First-principles data

ωB97M-V//ωB97X-D3(BJ) gives the gas-phase electron-impact dissociative ionization e + MoClBr3 → MoBr3⁺ + Cl + 2e (remark: not checked against measurements) a thermochemical threshold energy at 0 K of 12.18 eV.
DFT-r2SCAN gives an O atom (bonded to 2 In and 2 Zn; 3.42 Å from the defect) at interstitial H (charge -1; as a hydroxyl; nearest metals Ga at 2.3 Å, Ga at 2.4 Å, Zn at 2.4 Å, In at 2.6 Å and Zn at 2.7 Å) in InGaZnO4 in the amorphous phase (remark: such values missed their lab check; a learned potential made the glass; it may ionize in a larger cell; metals trap two of the electrons, and in HSE06 such forms are almost never as stable as charge +1; includes a lasting rearrangement of the glass) a quadrupole coupling C_Q of ¹⁷O of 3.33 MHz and a field-gradient asymmetry η of 0.67.
HSE06 on r2SCAN geometries (VASP) gives C_Si at the ESF on the (111) plane in cubic silicon (Si) (Fd-3m) (defect charge of 0) (remark: not checked against measurements) a segregation energy (on the site nearest the fault plane, negative if bound) of 0.018 eV and a segregation energy (on the lowest site near the fault, negative if bound) of 0.000 eV.
scalar-relativistic r2SCAN predicts that an isolated He⁰–Cu⁰ atom pair (lowest-energy state found, ratio of the interatomic potential to the unscreened nuclear repulsion) (remark: not checked against measurements) has a screening function (0.05 Å apart) of 0.683, a screening function (0.07 Å apart) of 0.601, a screening function (0.1 Å apart) of 0.505, a screening function (0.125 Å apart) of 0.442, a screening function (0.15 Å apart) of 0.390 and a screening function (0.2 Å apart) of 0.301.
LAK predicts that tetragonal tin monophosphide (remark: not checked against measurements) has a product ρλ of resistivity and mean free path (constant mean free path, along a) of 8.99 ×10⁻¹⁶ Ω m², a product ρλ of resistivity and mean free path (constant mean free path, along c) of 80.4 ×10⁻¹⁶ Ω m² and a product ρλ of resistivity and mean free path (constant mean free path, averaged over directions) of 12.8 ×10⁻¹⁶ Ω m².
r2SCAN+rVV10 gives one He atom in AlN glass (most favorable site in one cell, center to nearest glass atom 2.1 Å before insertion, shortest contact after insertion 2.53 Å for He–Al, no thermal motion) (remark: a learned potential made the glass; bonds of the glass change) a harmonic wavenumber of the guest with the glass held still (highest mode) of 390 cm-1, a harmonic wavenumber of the guest with the glass held still (2nd highest mode) of 310 cm-1 and a harmonic wavenumber of the guest with the glass held still (3rd highest mode) of 240 cm-1.
rev-vdW-DF2 gives MoONCl3 adsorbed on Mo/N-terminated β-Mo2N(001) (remark: this method missed its lab check; some starts fell apart, so it may be short-lived) a formation energy (against Mo(s), HCl(g), NH3(g), H2O(g) and H2(g)) of -5.19 eV.
ωB97X-D3(BJ) gives gaseous SiF(NMe2)3 (name: tris(dimethylamino)fluorosilane) a Hirshfeld charge on the Si atom of 0.49 e, a Hirshfeld charge on the F atom of -0.21 e and a Hirshfeld charge on each dimethylamido ligand of -0.09 e.
r2SCAN+rVV10 gives a (001)-oriented SrRuO3/P4mm-BaTiO3/SrRuO3 heterostructure with RuO2-terminated electrodes under short-circuit boundary conditions (17-cation-layer film, BaO termination, biaxial epitaxial strain of -2%, SrRuO3 (cubic perovskite) strained to the film lattice, abrupt monodomain model) (remark: not checked against measurements; sensitive to spin; carriers spilled into the film in r2SCAN+rVV10, so barriers and fields reflect a pinned band edge, not the interface) an out-of-plane electric field in the film (negative if it opposes the polarization) of -4.0 MV/cm.
ωB97X-D3(BJ) predicts that gaseous GaF3(SMe2)⁺ (doublet, in loosely held pieces, cation of: (dimethyl sulfide)trifluorogallium) has a zero-point energy of 2.243 eV.
PBEsol on HSE06 geometries gives a complex of aluminum at the silicon position and a carbon vacancy (Al_Si–V_C) in 4H-silicon carbide (4H polytype, charge 0, spin 1/2, on the hexagonal site of C and the quasi-cubic site of Si, about Cs symmetry, nucleus: Si with 3 C at 1.87 to 1.88 Å, with the most spin) a net spin on the atom (in its Voronoi cell) of 0.333 electrons.
transition-state theory on HSE06-D3(BJ)//r2SCAN+rVV10 gives the reaction N-H* + MoO2(acac)2 → N-MoO(OH)(acac)2* (MoO2(acac)2 = bis(acetylacetonato)dioxomolybdenum) on a-Si3N4 with 4.3 NH2/nm² and 4.3 NH/nm² (2.33 nm² slab cell, gas phase at 10 Pa) (remark: r2SCAN+rVV10 missed its lab check on sticking probabilities; its edge-sharing tetrahedra may be unusually reactive; one patch of a glass that a learned potential made; the slab has a lower form; with estimated vibrations) a log10 of the rate constant of the reaction from the adsorbed state in s⁻¹ (250 °C) of 2.7.
detailed balance with unit sticking on r2SCAN+rVV10//rev-vdW-DF2 gives Mo(111) with adsorbed Al(CH3)2Br (remark: the same calculation in rev-vdW-DF2 missed its lab check on binding energies) a log10 of the desorption rate constant in s⁻¹ (200 °C) of -22.1, a log10 of the desorption rate constant in s⁻¹ (300 °C) of -15.0 and a log10 of the desorption rate constant in s⁻¹ (400 °C) of -10.1.
optB88-vdW//rev-vdW-DF2 gives the reaction IrO(hfac)* → Ir(hfac)* + O* on Ir(211) (hfac: hexafluoroacetylacetonate) (remark: the same calculation in rev-vdW-DF2 missed its lab check) an activation barrier from the adsorbed reactant of 0.73 eV.
DFT-r2SCAN predicts that an O atom (bonded to 2 In and 2 Zn; 2.93 Å from the defect) at interstitial H (charge +1; as a hydroxyl; nearest metals Zn at 2.2 Å, Zn at 2.4 Å, Zn at 2.5 Å, In at 2.6 Å and In at 2.7 Å) in amorphous In-Zn-O with In:Zn = 1:1 (remark: such values missed their lab check; a learned potential made the glass; includes a lasting rearrangement of the glass) has a quadrupole coupling C_Q of ¹⁷O of 2.91 MHz and a field-gradient asymmetry η of 0.40.
rev-vdW-DF2 gives the reaction CHC(CF3)O* → CC(CF3)O* + H* on Ru(0001) a C-H distance in the transition state (breaking bond) of 1.64 Å, a magnitude of the transition state's imaginary frequency (rigid slab) of 854 cm-1, a net Bader charge on the adsorbate in the transition state of -1.01 e and a zero-point correction to the forward barrier of -0.13 eV.
DD-r2SCAN predicts that an oxygen vacancy (V_O) in ferroelectric orthorhombic hafnium oxide (4-coordinate O site, mean O–Hf bond length 2.18 Å, spin-only moments 0 μB (charge +2) and 1 μB (charge +1), charge +1 in a higher-lying local minimum) (remark: such values missed their lab check) has an emission width at 0 K (electron capture at charge +2) of 0.49 eV and an emission width at 0 K (hole capture at charge +1) of 0.49 eV.
DFT-r2SCAN gives the (30-35) twin boundary of TaN in its WC-type structure (remark: not checked against measurements) a work of cleaving the perfect crystal on the boundary's planes of 6.87 J/m².
HISS predicts that the N_O defect in a-In-Ga-Zn-O with a cation ratio of In:Ga:Zn = 5:1:6 (O site with d(O–Zn) = 2.02, 2.24 Å and d(O–In) = 2.14, 2.36 Å in the defect-free cell, εF at CBM, μ = ½E(N2) and ½E(O2)) (remark: a learned potential made the glass; not checked against measurements, and a related check on crystals missed; one site in one model) has a formation energy (charge +1) of 5.35 eV and a formation energy (charge -1) of 3.99 eV.
PBEsol + Boltzmann transport with a constant mean free path predicts that tetragonal ZrCuSiP (P4/nmm) (structure optimized with r2SCAN) (remark: the same calculation in r2SCAN missed its lab check; a component's sign depends on the scattering that is assumed; so anisotropic that a polycrystal's value can lie far from the mean) has an ordinary weak-field Hall coefficient at 295 K (negative if electron-like) (field along a) of -11.5 ×10⁻¹⁰ m³/C, an ordinary weak-field Hall coefficient at 295 K (negative if electron-like) (field along c) of -0.614 ×10⁻¹⁰ m³/C and an ordinary weak-field Hall coefficient at 295 K (negative if electron-like) (averaged over directions) of -7.88 ×10⁻¹⁰ m³/C.
LAK with a full core hole on r2SCAN geometries predicts that an O atom (of a hydroxyl; neighbours Zn at 1.98 Å (which has 4 O), In at 2.17 Å (5 O), Zn at 2.33 Å (5 O); H at 0.996 Å; 1.0 Å from the defect) at interstitial H (charge +1; as a hydroxyl; nearest metals Zn at 2.5 Å, In at 2.6 Å, Zn at 2.6 Å, Zn at 2.6 Å and Zn at 2.6 Å) in amorphous In-Zn-O with In:Zn = 1:3 (1 eV smearing, energy calibration from the experimental ZnO peak position) (remark: such values missed their lab check; a learned potential made the glass) has an onset of the O K-edge absorption (where the cross-section reaches 0.25 Mb) of 533.57 eV, a centroid of the O K-edge absorption (over 528 to 548 eV) of 539.34 eV, a peak energy of the O K-edge absorption (1st of 2 peaks) of 535.2 eV and a peak energy of the O K-edge absorption (2nd of 2 peaks) of 539.0 eV.
harmonic transition-state theory on r2SCAN+rVV10//rev-vdW-DF2 predicts that the Langmuir–Hinshelwood step Al(CH3)3* + RhCl(CO)2* → Al(CH3)3Cl* + Rh(CO)2* on Rh(111) (remark: the same calculation in rev-vdW-DF2 missed its lab check on barriers; a pose with a barely broken bond is lower; only an estimate, as no saddle converged; the slab's lower magnetic state isn't used) has a log10 of the backward rate constant in s⁻¹ (300 °C, per site at unit coverages) of 13.1.
DFT-PBEsol predicts that zinc blende AlN doped with Si on 12.5% of cation sites, charge-compensated by cation vacancies on 4.17% of cation sites (0 GPa, Al40Si6N48 quasirandom supercell, single configuration) (remark: not checked against measurements) has a lattice constant a of 4.352 Å.
transition-state theory on HSE06-D3(BJ)//r2SCAN+rVV10 gives the reaction O-H* + MoOCl4 → O-MoOCl3* + HCl on a-SiO2 with a surface OH coverage of 4.1 per nm² (1.45 nm² slab cell, gas phase at 10 Pa) (remark: not checked against measurements; one patch of a glass that a learned potential made; the slab has a lower form) a Arrhenius activation energy of desorption of the gaseous product (250 °C) of 0.37 eV and a log10 of the rate constant of desorption of the gaseous product in s⁻¹ (250 °C) of 12.3.
PBEsol on rescaled r2SCAN geometries predicts that nitrogen in an interstitial position (N_i) in cubic vanadium (V) (Im-3m) (most favorable position, N 6-fold coordinated by V, with respect to N in gaseous N2) (remark: the same calculation in r2SCAN missed its lab check on heats of solution; run without spin, though r2SCAN would give the crystal moments) has a solution energy (without zero-point energy) of -3.24 eV and a solution energy (with zero-point energy from r2SCAN) of -3.20 eV.
harmonic transition-state theory on r2SCAN+rVV10//rev-vdW-DF2 gives the reaction Al(iPr-amd)I* → Al(iPr-amd)* + I* on Al/Co-terminated CoAl(110) (iPr-amd: N,N'-diisopropylacetamidinate) (remark: the same calculation in rev-vdW-DF2 missed its lab check on barriers; a bond is so stretched that an adsorbate may be little more than its pieces; the slab's lower magnetic state isn't used) a log10 of the forward rate constant in s⁻¹ (200 °C) of 7.4, a log10 of the forward rate constant in s⁻¹ (300 °C) of 8.3 and a log10 of the forward rate constant in s⁻¹ (400 °C) of 9.0.
rev-vdW-DF2 gives N/IrAl(110) (Al–Ir-terminated surface) (2.0 N atoms per nm², energetically preferred site) a vibrational frequency of N in the fixed host (lowest of three modes) of 248 cm⁻¹, a vibrational frequency of N in the fixed host (middle of three modes) of 317 cm⁻¹ and a vibrational frequency of N in the fixed host (highest of three modes) of 749 cm⁻¹.
PBE0-D3(BJ) predicts that the gas-phase reaction NbEt5 + NH3 → NbEt4(NH2) + C2H6 (remark: not checked against measurements) has a reaction enthalpy at 298 K of -97.6 kJ/mol and a reaction entropy at 298 K and 1 bar of 9 J/(mol K).
r2SCAN+rVV10 gives a free-standing α-Ga2O3(0001) slab (corundum, R-3c) with 10 cation layers (indices in the a, b, c = 5.0, 5.0, 13.4 Å setting, adsorbate-free) (remark: this method missed its lab check) a change from the bulk in the spacing between cation layers 1 and 2 (counted from the surface, mean of both faces) of -20.5 %, a change from the bulk in the spacing between cation layers 2 and 3 (counted from the surface, mean of both faces) of 2.8 %, a change from the bulk in the spacing between cation layers 3 and 4 (counted from the surface, mean of both faces) of 0.9 %, a change from the bulk in the spacing between cation layers 4 and 5 (counted from the surface, mean of both faces) of -0.4 % and a change from the bulk in the spacing between cation layers 5 and 6 (counted from the surface, mean of both faces) of -0.1 %.
DFT-PBEsol gives cubic Au2ScAl (Fm-3m) (structure optimized with r2SCAN) a product ρλ of resistivity and mean free path (constant mean free path) of 10.2 ×10⁻¹⁶ Ω m².
ωB97M-V/SMD//B3LYP-D4 gives the aqueous oxidation of the Si-Si bond of SiH(OH)-SiH2 in the ring SiH(OH)(SiH2)3 (a cluster model of amorphous silicon) by HO2⁻ (multistep oxidation in 1 M etchant with 3 extra explicit solvent waters) (remark: this method missed its lab check) a Gibbs energy of the reactant complex relative to the separated reactants (25 °C) of -10.0 kJ/mol, a Gibbs energy of the first transition state relative to the separated reactants (Si-O forms, 25 °C) of 10.1 kJ/mol, a Gibbs energy of the intermediate relative to the separated reactants (adduct, 25 °C) of -14.9 kJ/mol, a Gibbs energy of the second transition state relative to the separated reactants (Si-O forms, Si-Si breaks, O-O breaks and H transfer, 25 °C) of -5.4 kJ/mol and a Gibbs energy of the product complex relative to the separated reactants (25 °C) of -569.5 kJ/mol.
LAK on r2SCAN geometries gives an O atom (bonded to 3 Ga; 3.35 Å from the defect) at an O vacancy (charge +2; the missing O was bonded to 1 Ga and 2 Zn; nearest metals Ga at 2.3 Å, Zn at 2.9 Å, Ga at 2.9 Å, Zn at 2.9 Å and Ga at 3.3 Å) in amorphous Ga-Zn-O with Ga:Zn = 5:1 (remark: such values missed their lab check; a learned potential made the glass) a quadrupole coupling C_Q of ¹⁷O of 5.37 MHz.